Simulation summary

| formula | space group | case | theory | remark | result |
|---|---|---|---|---|---|
| silicon (Si) | Fd$\bar{3}$m | ordered alloy with N substituting for 1 of 16 Si atoms, neutral Si15N cell of symmetry R3m, in shear on (111) along [11-2], other stresses relaxed | r2SCAN meta-GGA | the cell distorts with no load, and only one orientation of that was followed | strain normal to the shear plane at 15.8% shear strain 0.0 %; strain normal to the shear plane at 16.2% shear strain 0.0 % |
| cubic beryllium telluride (BeTe) | F$\bar{4}$3m | in shear on (111) along [1-10], other stresses relaxed | r2SCAN meta-GGA | - | strain normal to the shear plane at 38.5% shear strain 1.5 %; strain normal to the shear plane at 40.2% shear strain 2.1 % |